Task: estimate the r2SCAN+rVV10 result for the polar Pca2₁ phase of HfO2 with 6.25 cat.% In and compensating vacancies on 1.56% of O sites ((001) film at -2% biaxial strain, one quasi-random Hf30In2O63 cell).
Answer: mean Bader charge of In 2.01 e, mean Bader charge of Hf 2.72 e and mean Bader charge of O -1.36 e